| formula | space group | case | theory | remark | result |
|---|---|---|---|---|---|
| CsCl-type YMg | - | - | LDA (VWN) | - | DOS within ~0.2 eV of E$_F$ 1.269 states/eV per atom; ⟨v$_F$⟩ 2.936 10⁵ m/s |
| GaLi$_2$PTe | P4/mmm, no. 123 | - | r2SCAN | - | DOS within ~0.2 eV of E$_F$ 0.234 states/eV per atom |
| SnGeSe$_4$ | P2/m, no. 10 | - | LDA (VWN) | doubtful | DOS within ~0.2 eV of E$_F$ 0.189 states/eV per atom |
| SnCd$_2$MgO$_4$ | P3m1, no. 156 | on the lattice of MgCd2ZnO4 | LDA | - | DOS within ~0.2 eV of E$_F$ 0.141 states/eV per atom |
| Cd$_3$Se$_2$Te | P$\bar{3}$m1, no. 164 | - | SCAN | - | DOS within ~0.2 eV of E$_F$ 0.182 states/eV per atom |
| CsCl-type RhTi | - | - | LDA | - | DOS within ~0.2 eV of E$_F$ 1.534 states/eV per atom |
| L12 Ru$_3$Nb | Pm$\bar{3}$m, no. 221 | at 10 GPa | rVV10 | - | DOS within ~0.2 eV of E$_F$ 1.129 states/eV per atom; ⟨v$_F$⟩ 4.837 10⁵ m/s |
| D03 Ni$_3$Sb | - | - | revPBE | - | DOS within ~0.2 eV of E$_F$ 0.704 states/eV per atom; ⟨v$_F$⟩ 4.933 10⁵ m/s |
| AuLiB$_2$C$_2$ | P$\bar{3}$m1, no. 164 | - | r2SCAN+rVV10 | - | DOS within ~0.2 eV of E$_F$ 0.253 states/eV per atom |
| TiSnN$_2$ | R$\bar{3}$m, no. 166 | - | PBEsol | - | DOS within ~0.2 eV of E$_F$ 0.173 states/eV per atom; ⟨v$_F$⟩ 2.925 10⁵ m/s |
| Co$_2$RuSi$_6$ | P$\bar{3}$m1, no. 164 | +3% uniaxial strain along [0001] | PBEsol | - | DOS within ~0.2 eV of E$_F$ 0.328 states/eV per atom; strain energy 5.390 meV per atom; stress along the uniaxial loading direction (positive for tension) 3.495 GPa |
| CdI2-type titanium ditelluride | - | - | MS2 | - | DOS within ~0.2 eV of E$_F$ 0.421 states/eV per atom; ⟨v$_F$⟩ 4.871 10⁵ m/s |
| NiAl | P-6m2 | - | PBEsol | - | DOS within ~0.2 eV of E$_F$ 0.376 states/eV per atom; ⟨v$_F$⟩ 6.291 10⁵ m/s |
| ZrHfCN | P4/mmm, no. 123 | - | r2SCAN | - | DOS within ~0.2 eV of E$_F$ 0.222 states/eV per atom; ⟨v$_F$⟩ 9.035 10⁵ m/s; arithmetic mean of the Voigt and Reuss shear moduli 195.8 GPa; isotropic Young's modulus in the Voigt–Reuss–Hill (VRH) scheme 468.4 GPa; elastic stiffness c11 508.7 GPa; elastic stiffness c12 147.4 GPa |
| hcp copper | P6$_3$/mmc, no. 194 | - | PBE | - | DOS within ~0.2 eV of E$_F$ 0.334 states/eV per atom; ⟨v$_F$⟩ 9.582 10⁵ m/s |
| cubic VPbO$_3$ | Pm$\bar{3}$m, no. 221 | - | optB88-vdW | - | DOS within ~0.2 eV of E$_F$ 0.394 states/eV per atom; spin polarisation of the electronic states near the Fermi level 19.35 %; max. atomic spin moment m$_s$ 0.349 μB |